Simulation summary

With ωB97M-V//r²SCAN+rVV10, we obtain for the reaction Hf-O-H* + Hf(NMe2)4 → Hf-O-Hf(NMe2)3* + HNMe2 (next cycle's ligand exchange; following O-H* + HfCl4 → O-HfCl3* + HCl and then O-HfCl3* + H2O → O-HfCl2(OH)* + HCl and then O-HfCl2(OH)* + H2O → O-HfCl(OH)2* + HCl and then O-HfCl(OH)2* + H2O → O-Hf(OH)3* + HCl; the grafted Hf is bonded to one O and one OH of the surface) on hydroxylated (101) surface of α-cristobalite SiO2, 4.9 OH nm⁻², all single silanols (1.63 nm² cell) (remark: r2SCAN+rVV10 missed its lab check on barriers; a lower path may exist; other bonds change too) a transition-state energy relative to the adsorbed state of 0.24 eV, an energy of the transition state above the separated reactants of -1.98 eV, a barrier for the back reaction of the adsorbed products of 1.15 eV and an energetic span of the reaction path, desorption included (largest rise from any state to a later one) of 1.50 eV.